Si(111), with one F on each top Si atom, etch step (*Si)3SiF + ClF(g) → (*Si)2SiF2 + *SiCl (ClF breaking the Si-Si back bond), 1.15 nm² cell; r2SCAN+rVV10; zero-point correction to the adsorption energy before reaction: 0.02 eV
silanol-terminated SiO2(101) in the α-cristobalite structure, αOH = 4.9 OH/nm² (single silanols only), reaction O-Zr(C5H5)(NMe2)2* + NH3 → O-Zr(C5H5)(NH2)(NMe2)* + HNMe2 (co-reactant's ligand exchange; following O-H* + ZrCp(NMe2)3 → O-Zr(C5H5)(NMe2)2* + HNMe2; the grafted Zr is bonded to one O of the surface), 1.63 nm² slab cell; r2SCAN+rVV10; zero-point correction to the adsorption energy before reaction: 0.09 eV